With r²SCAN with HSE06 band edges, we obtain for a sulfur-on-indium antisite defect in roquesite (CuInS2) a zero phonon line (electron capture at charge +1) of 0.76 eV, a relaxation energy (electron capture at charge +1) of 0.17 eV, a mean phonon energy (electron capture at charge +1) of 19 meV, a lower bound on the Huang Rhys factor (electron capture at charge +1) of 9.2, a classical barrier to nonradiative capture (electron capture at charge +1) of 0.51 eV and an emission peak if radiative (electron capture at charge +1) of 0.59 eV.

With HSE06, we obtain for a cadmium vacancy in BeCdGe2P4 [I-4, #82] (remark: further charges may be stable) a transition level above valence band (+2/+1) of 0.24 eV, a transition level below conduction band (+2/+1) of 1.48 eV, a transition level above valence band (+1/0) of 0.54 eV, a transition level below conduction band (+1/0) of 1.18 eV, a transition level above valence band (0/-2) of 0.67 eV and a transition level below conduction band (0/-2) of 1.05 eV.

With r²SCAN+rVV10 with HSE06 band edges, we obtain for S on Se's site in Mg3Se2S [Cc] (site 4a at 0.38 0.25 0.63, in the growth that favours it most) a formation energy with Fermi level at valence band top (charge 0) of 0.10 eV.

With r²SCAN+rVV10, we obtain for a substitutionally disordered alloy of Ge0.75Pd0.25S [Pnma, #62] (remark: The cell didn't keep the structure that is given, since its atoms moved up to 1.0 Å from their sites, so its values are those of a distorted form) a mixing energy of 54.5 meV/atom, an interaction parameter of 0.581 eV per shared site, a density of 4.73 g/cm³ and a volume above Vegard's law of 1.0 %.

Calculations on a (111) slab of vacancy-ordered double perovskite Cs2TeCl6 [Fm-3m, #225] (CsCl3-terminated, with Te beneath, from the bulk band edges) with HSE06 yield an electron affinity of 3.17 eV.

With HSE06, we obtain for S vacancy in KCu4AsS4 [P21] (site 2a at 0.34 0.44 0.95) (remark: further charges may be stable) a transition level above valence band (+1/0) of 0.65 eV and a transition level below conduction band (+1/0) of 1.60 eV.

Calculations on Pd2Te3 [P-3m1, #164] with r²SCAN+rVV10 yield a calculated band gap with spin-orbit coupling of 0.00 eV.

Calculations on an oxygen vacancy in MgHf2O5 [Cmcm, #63] (on the 8f position with (x, y, z) = (0, 0.05, 0.11)) with r²SCAN with HSE06 band edges (remark: further charges may be stable) yield an emission width at 300 K (hole capture at charge +1) of 0.71 eV.

With r²SCAN+rVV10 with HSE06 band edges, we obtain for sulfur incorporated on the oxygen sublattice in C9H7NO4Zn [C2/c, #15] (at (0.21, 0.01, 0.3), Wyckoff 8f, μi from equilibrium with the crystal's decomposition phases) a formation energy with Fermi level in mid gap of 1.62 eV.

Calculations on a zinc vacancy in C10H10N2S6Zn [C2/c, #15] (chemical potentials set by the host's decomposition products) with r²SCAN+rVV10 with HSE06 band edges (remark: further charges may be stable) yield a formation energy with Fermi level at valence band top (charge +1) of 0.98 eV, a formation energy with Fermi level at valence band top (charge 0) of 0.86 eV, a formation energy with Fermi level at valence band top (charge -1) of 3.68 eV and a formation energy with Fermi level at valence band top (charge -2) of 6.72 eV.

With r²SCAN, we obtain for Ni2Ta9S6 [P-62m, #189] a volume of 17.8 Å³ per atom.

Calculations on a vanadium-on-zinc antisite defect in Zn4V2O9 [P21, #4] (at (0.28, 0.7, 0.39), Wyckoff 2a) with r²SCAN with HSE06 band edges yield a unpaired electrons (charge +3) of 0.00, a unpaired electrons (charge +2) of 1, a unpaired electrons (charge +1) of 2 and a unpaired electrons (charge 0) of 3.